First-principles data

[r²SCAN] Hg2ZnCd3S2Se4 [P1]: isotropic aggregate VS = 1.668 km s⁻¹, Debye temperature derived from elastic moduli = 187.0 K
[rMS-RPBEl] AlMnNiRu [F-43m], Fe substitutional on Ru, on 1 of 8 sublattice sites (remark: doubtful: it includes the strain energy of another functional's geometry): energy of substitution = 0.4 eV